First-principles data

crystal; case; functional; shortest nonbonded Cl···Cl distance between adsorbate and surface [angstrom]; largest Cl-Cl bond length change upon adsorption [angstrom]
Cl2 adsorbate on Si(111) with a complete Si–Cl termination layer; 0.87 intact molecules per nm²; r²SCAN+rVV10; 3.66; 0.000